DFT results

formula & symmetry & case & theory & result \\
\hline
3R-In2S4Zn & - & ε_biax = +1% in the (0001) plane & optB88-vdW+U & strain energy 1.506 meV/atom; mean in-plane stress (negative in compression) 1.119 GPa \\
monoclinic beryllium zinc selenide (BeZn3Se4) & No. 6 & ε_biax = +1.6% in the (010) plane & SevenNet-l3i5 (machine-learned potential) & strain energy 3.819 meV/atom; mean in-plane stress (negative in compression) 1.720 GPa \\
tetragonal Zr-Pt-Ag-Au compound Zr8Pt2AgAu & No. 139 & -2.4% biaxial strain in (100), no Poisson relaxation & MACE-MPA-0 (machine-learned potential) & strain energy 24.48 meV/atom; mean in-plane stress (negative in compression) -8.780 GPa \\
Ag3Cd2BiO6 & C2/m & -3% biaxial strain in the (010) plane & MACE-MPA-0 (machine-learned potential) & strain energy 15.37 meV/atom; mean in-plane stress (negative in compression) -4.950 GPa \\
trigonal hafnium ruthenium iodide (HfRuI6) & No. 162 & ε_biax = -0.75% in the (0001) plane & PET-MAD-S 1.6+D3(BJ) (machine-learned potential) & strain energy 0.404 meV/atom; mean in-plane stress (negative in compression) -0.258 GPa \\
rhombohedral Cd3MgS2Se2 & No. 160 & ε_biax = +1% in the (0001) plane & r²SCAN+SOC & strain energy 1.742 meV/atom; mean in-plane stress (negative in compression) 1.313 GPa \\
tetragonal Mg5SeTe4 & No. 119 & ε_biax = -1% in the (001) plane & DFT (PBEsol) & strain energy 0.708 meV/atom; mean in-plane stress (negative in compression) -0.352 GPa \\
AuCu3Zn4 & P4/mmm & +4.5% shear strain between [100] and [001] & PET-OMat-S (machine-learned potential) & strain energy 5.517 meV/atom; τ 2.859 GPa \\